r2SCAN with HSE06 band edges predicts that Cl replacing O (Cl_O) in zirconium phosphate tungstate in Pbcn (site 8d at 0.15 0.04 0.93, in the growth that favours it most) has a formation energy E_f of the defect with charge +1 for a Fermi level at the top of the valence band of -1.43 eV, a formation energy E_f of the defect with charge 0 for a Fermi level at the top of the valence band of 2.33 eV and a formation energy E_f of the defect with charge -1 for a Fermi level at the top of the valence band of 6.64 eV.